Cu4SeO in P-43m / DFT-PBEsol / frequency of the highest optical mode at Γ in the computed cell 604.3 1/cm
tetragonal ordered Nb0.2Ta0.8 in I4/mmm, tetragonal / DFT (LDA) / mean density of states in a window of roughly ±0.2 eV centred on EF 1.389 states/eV per atom
orthorhombic Al2 S2 Se1 in Imm2, orthorhombic / PBEsol+D3(BJ) / hole conductivity effective mass (directional harmonic mean) 0.795 m₀
trigonal Cu1 In1 S2 in P3m1, trigonal / DFT-PBEsol / structural energy difference relative to the I-42d form 74.86 meV per atom
rhombohedral ordered Cd0.25Hg0.75Te in R3m, rhombohedral / DFT-r2SCAN (remark: without LO-TO splitting) / top zone-centre optical mode 146 1/cm
tetragonal Cd1 K2 S4 Sn1 in I-42m, tetragonal, +0.5% biaxial strain in the (110) plane / PET-MAD-S 1.6 (machine-learned potential) / strain energy per atom 0.221 meV per atom / average in-plane stress (σxx + σyy)/2 (tensile > 0) 0.300 GPa
tetragonal Au2 Nb3 in I4/mmm, tetragonal, +2.4% biaxial strain in the (001) plane, other dimensions held / DFT-r2SCAN / minimum optical phonon frequency ω_min at the Γ point (imaginary modes negative) 81.43 1/cm
rhombohedral H1 K1 Se1 in R3m, rhombohedral / DFT-HSE06 / formation energy per atom -0.77 eV per atom; vs measured: H1 K1 Se1 (R-3m): formation enthalpy = -35.9 kcal/mol (298 K)
trigonal Hf3 S3 Se2 Te1 in P3m1, trigonal / rVV10 / average volume per atom 25.1 Å3/atom
Al2ScPd2 in C2/m / DFT (LDA) / theoretical band gap 0.00 eV
monoclinic Ca3 Nb1 O8 V1 in Cm, monoclinic / N12 / average volume per atom 13.7 Å3/atom
tetragonal Ir1 Rh2 V1 in P4/mmm, tetragonal / DFT-r2SCAN / mean density of states in a window of roughly ±0.4 eV centred on EF 0.629 states/eV per atom / frequency of the highest optical mode at Γ in the computed cell 277.0 1/cm / mixing energy relative to VIr3 and VRh3 in the Pm-3m structure -5.736 meV per atom
GdYIr3Ga in R3m, at 4 GPa / DFT-HSE06 / magnetic moment 1.18 μB per atom
rhombohedral Be1 Cd1 Se4 Zn2 in R3m, rhombohedral / WC (remark: doubtful: it includes the strain energy of another functional's geometry) / formation energy per atom -0.61 eV per atom
Sc2MnAuC in P4/mmm, at 4 GPa / DFT-PBEsol (remark: not the ground state; without LO-TO splitting) / top zone-centre optical mode 807 1/cm
GeSiO4 in Cmmm, +1.6% biaxial strain in the (010) plane / PBEsol on HSE06 bands with spin–orbit coupling / 300 K electron mobility averaged over x, y and z 405.7 cm²/(V s) / 300 K electron mobility averaged within the strain plane 429.2 cm²/(V s) / electron mobility μ⊥ (perpendicular to the strained plane, T = 300 K) 358.7 cm²/(V s)